Computed values

At the HSE06 level, TaV2Mo3 in I4/mmm shows a ΔE$_{f}$ of -0.12 eV per atom.
According to PBEsol, Hf$_{5}$Ni$_{3}$ in P4/mmm has a ΔE$_{f}$ of -0.35 eV per atom.